DFT results

We ran HSE06 on V4Cu2CN [P-3m1, No. 164] and found that its calculated band gap is 0.00 eV.
We ran PET-MAD-S 1.6 (machine-learned potential) on InGa3As2Bi2 [Amm2] (remark: metallic, and in good metals electrons carry most of the heat; the lattice part leaves out scattering by electrons, so may be too high) and found that its lowest optical phonon at the zone centre (negative if imaginary) is 36.93 cm⁻¹, its mean lattice thermal conductivity at 300 K is 7.414 W/(m K) and its mean lattice thermal conductivity at 300 K with a single isotope of each element is 7.447 W/(m K).
When Ca2IrPt3 [R-3m, No. 166] is calculated with SCAN+rVV10, the formation energy is -0.97 eV per atom.
We ran HSE06+BSE on ZnTa2O6 [C2/m, No. 12] and found that its binding energy of the lowest direct exciton is 0.637 eV, its energy of the lowest bright exciton is 5.245 eV and its refractive index at 589 nm with excitons is 2.165.